Computed values

1. the transition state of the gas-phase protolysis Ti(NH2)3F + NH3 → Ti(NH2)4 + HF, singlet path: ωB97X-D3(BJ) magnitude of the imaginary frequency 140 cm-1, total Hirshfeld charge on the first reactant's atoms -0.05 e
2. rutile TiO2 (space group P42/mnm), Os on Ti's site, charge -1, spin 1/2, about C2h symmetry: DD-PBE0 on HSE06 geometries net spin on all the O atoms 0.23 electrons, net spin on all the Os atoms 0.75 electrons, net spin on all the Ti atoms 0.02 electrons
3. (CH3)2NNH2 on O-precovered Ru(0001) (9.8 O/nm²), surface cell area 1.02 nm²: optB88-vdW//rev-vdW-DF2 (remark: the same calculation in rev-vdW-DF2 missed its lab check on clean surfaces) adsorption energy (negative if bound) -2.07 eV, change in adsorption energy from the clean surface (positive if weaker) -0.27 eV
4. cubic BN (F-43m) with Cd/(Cd+B) = 6.25% (5.3×10²¹ cm⁻³), neutral dopants in a periodic supercell, undoped r2SCAN lattice parameters, without SOC: HSE06 on r2SCAN geometries (remark: not checked against measurements; its carriers are neither clearly free nor bound; the valence band edge is ill-defined) shift on doping of the lowest level into which the valence band edge splits (majority spin) -0.966 eV, spectral weight of the lowest level into which the valence band edge splits (majority spin) 41 %, shift on doping of the second-lowest level into which the valence band edge splits (majority spin) 0.553 eV, spectral weight of the second-lowest level into which the valence band edge splits (majority spin) 45 %